| formula | case | method | remark | result |
|---|---|---|---|---|
| gas-phase reaction BCl2(NH2) → BCl2 + NH2 | - | ωB97M-V//PBE0-D3(BJ) | not checked against measurements | bond dissociation enthalpy at 298 K 574.8 kJ/mol; Gibbs energy of reaction at 298 K and 1 bar 524 kJ/mol; Gibbs energy of reaction at 500 K and 1 bar 489 kJ/mol; Gibbs energy of reaction at 700 K and 1 bar 455 kJ/mol |
| the gas-phase reaction Be(OMe)2 → Be(OMe) + OMe | - | r²SCAN-D4//PBE0-D3(BJ) | not checked against measurements | bond dissociation enthalpy at 298 K 472.5 kJ/mol |
| gas-phase reaction Ti(C5Me5)(NEt2)3 → Ti(C5Me5)(NEt2)2 + NEt2 | - | PBE0-D3(BJ) | not checked against measurements | bond dissociation enthalpy at 298 K 223.0 kJ/mol; reaction entropy at 298 K and 1 bar 254 J/(mol K) |
| gas-phase reaction AuMe(C2Me2) → AuMe + butyne | C2Me2: 2-butyne, butyne: 2-butyne | ωB97M-V//PBE0-D3(BJ) | this method missed its lab check | bond dissociation enthalpy at 298 K 118.2 kJ/mol; Gibbs energy of reaction at 298 K and 1 bar 78 kJ/mol; Gibbs energy of reaction at 500 K and 1 bar 50 kJ/mol; Gibbs energy of reaction at 700 K and 1 bar 23 kJ/mol |
| the gas-phase reaction TeHI → TeH + I | - | r²SCAN-D4//PBE0-D3(BJ) | spin-orbit coupling is treated only roughly | bond dissociation enthalpy at 298 K 155.5 kJ/mol |
| gas-phase reaction SiCl3(OSiH3) → SiCl2(OSiH3) + Cl | - | ωB97M-V//PBE0-D3(BJ) | - | bond dissociation enthalpy at 298 K 476.7 kJ/mol; Gibbs energy of reaction at 298 K and 1 bar 432 kJ/mol; Gibbs energy of reaction at 500 K and 1 bar 402 kJ/mol; Gibbs energy of reaction at 700 K and 1 bar 372 kJ/mol |
| gas-phase reaction GaMe3(NCMe) → GaMe3 + MeCN | NCMe: acetonitrile | r²SCAN-D4//PBE0-D3(BJ) | this method missed its lab check | bond dissociation enthalpy at 298 K 44.0 kJ/mol |
| gas-phase reaction MoCl5(OiPr) → MoCl5 + OiPr | - | r²SCAN-D4//PBE0-D3(BJ) | not checked against measurements | bond dissociation enthalpy at 298 K 219.2 kJ/mol |
| gas-phase reaction Si(NCO)(OMe)3 → Si(OMe)3 + NCO | - | CCSD(T)//PBE0-D3(BJ) | not checked against measurements | bond dissociation enthalpy at 298 K 536.8 kJ/mol |
| gas-phase reaction TiF(NMe2)3 → TiF(NMe2)2 + NMe2 | - | PBE0-D3(BJ) | not checked against measurements | bond dissociation enthalpy at 298 K 309.8 kJ/mol; reaction entropy at 298 K and 1 bar 200 J/(mol K) |
| the gas-phase reaction Si(OMe)4 → Si(OMe)3 + OMe | - | ωB97M-V//PBE0-D3(BJ) | not checked against measurements | bond dissociation enthalpy at 298 K 520.0 kJ/mol; Gibbs energy of reaction at 298 K and 1 bar 465 kJ/mol; Gibbs energy of reaction at 500 K and 1 bar 426 kJ/mol; Gibbs energy of reaction at 700 K and 1 bar 388 kJ/mol |
| gas-phase reaction Y(iBu)Cl2 → YCl2 + iBu | - | ωB97M-V//PBE0-D3(BJ) | not checked against measurements | bond dissociation enthalpy at 298 K 288.9 kJ/mol; Gibbs energy of reaction at 298 K and 1 bar 235 kJ/mol; Gibbs energy of reaction at 500 K and 1 bar 195 kJ/mol; Gibbs energy of reaction at 700 K and 1 bar 156 kJ/mol |
| gas-phase reaction RhBr → Rh + Br | - | ωB97M(2)//PBE0-D3(BJ) | not checked against measurements; spin-orbit coupling is treated only roughly; a ground state's spin is unsure | bond dissociation enthalpy at 298 K 330.9 kJ/mol |
| gas-phase reaction AlEt3(OMe2) → AlEt3 + Me2O | - | PBE0-D3(BJ) | this method missed its lab check | bond dissociation enthalpy at 298 K 79.6 kJ/mol; reaction entropy at 298 K and 1 bar 157 J/(mol K) |
| gas-phase reaction Hf(NMe2)3(NiPr2) → Hf(NMe2)3 + NiPr2 | - | r²SCAN-D4//PBE0-D3(BJ) | not checked against measurements | bond dissociation enthalpy at 298 K 361.9 kJ/mol |
| the gas-phase reaction SbH2Cl → SbH2 + Cl | - | ωB97M-V//PBE0-D3(BJ) | - | bond dissociation enthalpy at 298 K 316.2 kJ/mol; Gibbs energy of reaction at 298 K and 1 bar 280 kJ/mol; Gibbs energy of reaction at 500 K and 1 bar 256 kJ/mol; Gibbs energy of reaction at 700 K and 1 bar 231 kJ/mol |
| gas-phase reaction As(OH)2 → As(OH) + OH | - | r²SCAN-D4//PBE0-D3(BJ) | not checked against measurements | bond dissociation enthalpy at 298 K 341.8 kJ/mol |
| gas-phase reaction Sb(NMe2)3 → Sb(NMe2)2 + NMe2 | - | r²SCAN-D4//PBE0-D3(BJ) | not checked against measurements | bond dissociation enthalpy at 298 K 205.8 kJ/mol |
| gas-phase reaction ZnH(NiPr2) → ZnH + NiPr2 | - | r²SCAN-D4//PBE0-D3(BJ) | not checked against measurements | bond dissociation enthalpy at 298 K 284.1 kJ/mol |
| the gas-phase reaction Fe(CO)4(PF3) → Fe(CO)3(PF3) + CO | - | ωB97M(2)//PBE0-D3(BJ) | this method missed its lab check; far from the other functionals | bond dissociation enthalpy at 298 K 263.1 kJ/mol |
| gas-phase reaction PdCl2(tmeda) → PdCl2 + tmeda | tmeda: tetramethylethylenediamine | PBE0-D3(BJ) | not checked against measurements; spin-orbit coupling is treated only roughly | bond dissociation enthalpy at 298 K 302.4 kJ/mol; reaction entropy at 298 K and 1 bar 204 J/(mol K) |
| gas-phase reaction ZnEt2(thf) → ZnEt2 + THF | thf: tetrahydrofuran | CCSD(T)//PBE0-D3(BJ) | not checked against measurements | bond dissociation enthalpy at 298 K 37.3 kJ/mol |
| the gas-phase reaction AgEt → Ag + Et | - | ωB97M-V//PBE0-D3(BJ) | - | bond dissociation enthalpy at 298 K 161.3 kJ/mol; Gibbs energy of reaction at 298 K and 1 bar 122 kJ/mol; Gibbs energy of reaction at 500 K and 1 bar 95 kJ/mol; Gibbs energy of reaction at 700 K and 1 bar 69 kJ/mol |
| the gas-phase reaction ZnH(NH2) → Zn(NH2) + H | - | CCSD(T)//PBE0-D3(BJ) | - | bond dissociation enthalpy at 298 K 350.5 kJ/mol |